Task: estimate the LDA result for Cu₂Se₃ (Cmcm, orthorhombic) (+2.4% equibiaxial strain in (010)).
Answer: theoretical energy gap 0.00 eV